DFT results

Q: What does GGA-PBEsol give for the (100) facet of Ag2AlBO4 (space group I-4, no. 82) (t_film = 9.6 Å)?
A: The electron affinity χ is 4.57 eV.

Task: estimate the r²SCAN result for the (100) facet of TaB2 (tantalum diboride) (space group I41/amd, no. 141) (t_film = 4.8 Å).
Answer: WF 5.25 eV
In experiments on TaB2 (P6/mmm), the work function is 4.09 eV (298 K).

Q: What does r²SCAN give for a Bi-for-Nb substitution (Bi_Nb) in intermetallic Nb3Au (space group Pm-3n, no. 223) (site fraction 1/24)?
A: The unit-cell edge length a is 5.242 Å, the average distance from the dopant site to its 14 nearest neighbors is 3.110 Å and the change in cell volume per atom is 1.465 %.

Q: What does HSE give for Al3PAs2 (space group Imm2, no. 44)?
A: The theoretical Eg is 2.11 eV.

Q: What does r²SCAN give for the (100) facet of intermetallic Fe5Co3 (space group I4/mmm, no. 139) (t_film = 5.9 Å)?
A: The WF is 4.87 eV.

Q: What does HSE give for the (010) facet of Ba2HgAsSb (space group P21/m, no. 11) (t_film = 14.1 Å)?
A: The electron affinity χ is 2.79 eV.

Task: estimate the CHGNet 0.3.0 (machine-learned potential) result for the (100) facet of cerium titanium germanide CeTiGe (space group P4/nmm, no. 129) (t_film = 10.0 Å).
Answer: specific surface energy 1.04 J/m2

Task: estimate the SevenNet-l3i5 (machine-learned potential) result for a Si-for-Ga substitution (Si_Ga) in CsCl-type CoGa (site fraction 1/16).
Answer: energy of substitution -0.66 eV

Q: What does MACE-MPA-0 (machine-learned potential) give for a neutral W-on-Ta antisite (site 3 of 3) in Ta5WAl2C4 (space group P-3m1) (48-atom cell, from the pure elements)?
A: The E_f is 1.55 eV.

Q: What does HSE give for neutral antisite Mg on the In sublattice (Mg_In) in intermetallic Mg3In (space group P63/mmc, no. 194) (24-atom cell, In-rich growth conditions) (remark: doubtful: it includes the strain energy of another functional's geometry)?
A: The E_f is 0.61 eV.

Q: What does GGA-PBEsol give for the (100) surface of GdTiO3 (space group Pnma) (5.6 Å film)?
A: The mean nearest-neighbour (NN) spacing is 1.965 Å, the film thickness t from the outermost nuclear positions is 4.657 Å and the shortest interatomic distance is 1.833 Å.

Q: What does RPA@r2SCAN give for the cobalt nickel boride CoNi3B4 (space group Cm, no. 8)?
A: The enthalpy of formation is -0.18 eV/atom.